Computed values

ωB97M-V//ωB97X-D3(BJ) predicts that the gas-phase dissociation YCl2(NEt2) → YCl2 + NEt2 (remark: not checked against measurements) has a bond dissociation energy at 0 K of 3.84 eV.
LAK on r2SCAN geometries predicts that an O atom (bonded to 2 In and 1 Ga at 1.82 to 2.17 Å) in amorphous InGaO_x (In/Ga = 1/2) (defect-free, quenched sample 6) (remark: such values missed their lab check; a learned potential made the glass; the sign means little, as η is near 1) has a quadrupole coupling C_Q of ¹⁷O of -4.62 MHz.
optB88-vdW//rev-vdW-DF2 gives the reaction Co(iPr-dad)2* → Co(iPr-dad)* + iPr-dad* on Co/Si-terminated CoSi(100) precovered with 20.5 Co per nm² (1.56 nm² cell, iPr-dad: 1,4-diisopropyl-1,4-diazabutadiene) (remark: the same calculation in rev-vdW-DF2 missed its lab check on clean surfaces' barriers; the barrier may be far too high, as the path may not begin at the reactant's lowest pose; the surface itself rearranges; DFT didn't follow the whole path) an activation barrier from the adsorbed reactant of 2.76 eV and an energy of the transition state relative to the gas-phase reactant of -1.74 eV.
hybrid DFT (HSE06) predicts that a pair made of O incorporated on the N sublattice and the H interstitial in w-aluminum nitride (net spin 1 μB at charge +1 and 0 μB at charge 0) (remark: one charge is never the lowest (negative U)) has a transition level above valence band (+1/0) of 1.48 eV and a transition level below conduction band (+1/0) of 4.11 eV.
HSE06 on r2SCAN+rVV10 geometries predicts that Ca/Zr co-substituted wurtzite AlN with cation-site fractions of 8.33% Ca and 8.33% Zr ((0001) film at -1% biaxial strain, one quasi-random Al40Ca4Zr4N48 cell, uniform polarization reversal through the layered hexagonal structure) (remark: not checked against measurements) has a switching barrier of 426.7 meV per formula unit.
rev-vdW-DF2 gives Mg in place of one Ru atom 2.3 Å below the stepped Ru(10-15) surface (remark: this method missed its lab check on pure metals) a substitution energy (Mg taken from solid Mg, Ru returned to solid Ru) of 0.34 eV and a segregation energy (from the like site 3.9 Å deep, negative if this site is favored) of -0.14 eV.
r2SCAN+rVV10 gives one HCl molecule in normal-density amorphous SiO2 generated by bond switching (at one cell's bottleneck, in a ring of 7 Si and 7 O atoms, centred 2.36 Å from the nearest atom of the undisturbed glass, closest contact H to O 1.47 Å) (remark: the glass is a bond-switching model) a length of the hop over the barrier of 5.0 Å, a largest net move of an atom of the glass in the hop over the barrier of 0.2 Å, a barrier of that single hop from its shallower side (at coarser settings) of 1.04 eV and a barrier of that single hop from its deeper side (at coarser settings) of 1.36 eV.
ωB97X-D3(BJ) predicts that the prereaction complex for gas-phase formation of Rh(OOH)Cl2 and HCl from RhCl3 and H2O2 by protonolysis (singlet) has a total Hirshfeld charge on the first reactant's atoms of -0.10 e.
PBEsol on r2SCAN+rVV10 geometries gives an isolated slab with 6 metal-atom layers built from bulk P21/c ZrO2 in the (-111) orientation (with 2 H2O taken up on each face, doped with 2 Y for Zr and 1 O vacancy per 44 Å² cell, dopants in the second cation layer) (remark: the same calculation in r2SCAN+rVV10 missed its lab check) a segregation energy from the film's middle (negative if favorable) of -0.213 eV per Y.
r2SCAN-D4//ωB97X-D3(BJ) predicts that gaseous Ti(NCO)(NMe2)3 (name: tris(dimethylamido)(isocyanato)titanium) (remark: not checked against measurements) has a vertical ionization energy of 7.67 eV, an adiabatic ionization energy of 7.07 eV, an adiabatic electron affinity of 0.54 eV and an anion vertical detachment energy of 1.09 eV.
ωB97M-V/SMD//B3LYP-D4 predicts that the cleavage of the Si–Si bond in the Si cluster model SiF3-SiH(SiH3)2 by aqueous HF2⁻ (3 further explicit waters, etchant at 1 mol/L, associative path) (remark: this method missed its lab check) has a Gibbs energy barrier at 25 °C (largest rise from the reactants or any minimum reached first) of 44.5 kJ/mol, a log10 of the Eyring rate per bond in s⁻¹ (25 °C, 1 mol/L of etchant) of 5.0 and a log10 of the second-order Eyring rate constant per bond in L mol⁻¹ s⁻¹ (25 °C, dilute limit) of 9.2.
DFT (r2SCAN) gives migration of the Sn interstitial in ruthenium monosilicide in No. 221 a Bader charge of Sn (at the transition state) of 0.24 e, a magnetic moment of Sn (at the transition state) of 0 μB, a relaxation volume (at the transition state) of 38.5 Å³, a shortest Sn-Si distance (at the transition state) of 2.31 Å and a shortest Sn-Ru distance (at the transition state) of 2.39 Å.
harmonic transition-state theory on RPBE//rev-vdW-DF2 predicts that Si3H8* → SiH3SiH2SiH2* + H* on NiSi2(111), Si-terminated, 1.7 PF3 nm⁻² precoverage (1.15 nm² cell) (remark: an adsorbed state may be short-lived; only an estimate, as no saddle converged) has a log10 of the backward rate constant in s⁻¹ (300 °C, per site at unit coverages) of -0.6.
r2SCAN+rVV10//rev-vdW-DF2 gives AlH* on Al/Cu-terminated θ-CuAl2(101) (remark: the same calculation in rev-vdW-DF2 missed its lab check) a formation energy (against Al(s) and H2(g)) of -0.01 eV.
r2SCAN on HSE06 geometries predicts that a pair made of Nb incorporated on the Hf sublattice and an O monovacancy in monoclinic hafnium dioxide in No. 14 (charge -1, spin 1, on the O site with 4 Hf at a mean 2.20 Å, about C1 symmetry, nucleus: Nb with 6 O at 2.12 to 2.26 Å, part of the defect and with the most spin) has a net spin on the atom (in its Voronoi cell) of 1.429 electrons.
HSE06 ΔSCF on r2SCAN geometries gives a Zn atom (neighbours O at 1.93, 1.93, 1.96 and 2.08 Å; nearest metal In at 2.95 Å; 2.21 Å from the defect) at an O vacancy (charge +2; the missing O was bonded to 3 In and 1 Zn; nearest metals In at 2.0 Å, Zn at 2.2 Å, In at 2.2 Å, In at 2.9 Å and Zn at 3.1 Å) in amorphous In-Ga-Zn oxide (In:Ga:Zn = 10:1:1) (remark: not checked against measurements; a learned potential made the glass; includes a lasting rearrangement of the glass; without the cell's charged background, about 0.2 eV higher per unit of positive charge) a core-level Zn 2p binding-energy shift (relative to its element's mean in the defect-free film) of 0.27 eV.
HSE06 on r2SCAN geometries gives InSb (F-43m) with Si on 3.12% of the In sites (4.5×10²⁰ cm⁻³) (periodic array of neutral dopants, at the undoped r2SCAN+rVV10 lattice, no spin-orbit coupling) (remark: not checked against measurements; the sampled k-points may miss some valleys) a Fermi level above the conduction band edge (undoped host with as many electrons in jellium) of 0.973 eV.
r2SCAN+rVV10 predicts that the ligand transfer F* + BCl3 → Cl* + BFCl2, which hands Cl to a top Mg atom (originally bonded to 5 F) on (110) surface of MgF2 (1.58 nm² cell) (remark: not checked against measurements; the ligand ends on another atom) has a reaction energy (from the most strongly bound state found to the separated products) of 0.99 eV.
PBEsol on r2SCAN geometries predicts that Nb on Ru's site in amorphous Ru72B28 (mean over sites) (remark: not checked against measurements; a learned potential made the glass; only 2 sites gave a value; sites were chosen for an easy hop of the host's atom) has a barrier to hop into a neighbouring Ru vacancy of 0.58 eV.
DFT (r2SCAN) predicts that an In atom (bonded to 5 O; 3.62 Å from the defect) at interstitial H (charge -1; as H on metal; nearest metals Zn at 1.7 Å, Zn at 1.8 Å, Zn at 2.2 Å, Zn at 2.7 Å and Zn at 2.7 Å) in amorphous In-Zn oxide (In:Zn = 1:5) (remark: such values missed their lab check, which had only other elements; a learned potential made the glass; usually not the lowest form at this charge) has a quadrupole coupling C_Q of ¹¹⁵In of -184 MHz and a field-gradient asymmetry η of 0.74.
r2SCAN+rVV10 predicts that HBr adsorbed on InP(100)-(2×2), ending in P dimers with one H each (coverage 0.72 per nm², reacted: split into Br (on In) and H (on P), 1 Br-H bond opened) (remark: not checked against measurements; other products may be lower) has a reactive adsorption energy from the gas (negative if exothermic) of -1.29 eV.
DFT (r2SCAN) gives substitutional V on the W site at the maximum of the generalized stacking fault energy (GSFE) curve for 1/2[11-1] slip on the (112) plane in tungsten in No. 229 a Bader charge of V (on the site nearest the fault plane) of 0.77 e, a distance from V to its nearest atom (on the site nearest the fault plane) of 2.678 Å, a Bader charge of V (far from the fault) of 0.86 e, a distance from V to its nearest atom (far from the fault) of 2.726 Å and a relaxation volume (far from the fault) of -2.5 Å³.
r2SCAN ΔSCF on r2SCAN+rVV10 geometries gives an S atom (in F4S, which has no bond to the surface; bonded to 4 F) of reacted SF6 (split into F4S (with no bond to the surface) and 2 × F (on Si)) on Si(100)-(2×1), with one NH2 and one H on each dimer, and every NH2 on the same side of the row (coverage 0.85 per nm²) (remark: not checked against measurements; other products may be lower; less sure, as electrons probably drifted into a level that the hole pulls down; a charge-transfer final state, so the main line may lie higher) a core-level S 2p3/2 binding-energy shift (relative to S bonded to 6 F in gaseous SF6) of -5.77 eV and a final-state (screening) part of the S 2p3/2 shift (relative to S bonded to 6 F in gaseous SF6) of -1.81 eV.
LAK on r2SCAN geometries predicts that InAlP2 in the P-4m2 structure with 3.12% substitution of Al by Mg (3.4×10²⁰ cm⁻³) (ordered alloy, periodic array of neutral dopants, at the undoped r2SCAN lattice, no spin-orbit coupling) (remark: not checked against measurements) has a Fermi level below the valence band edge of 0.133 eV and a Fermi level below the conduction band edge of 2.441 eV.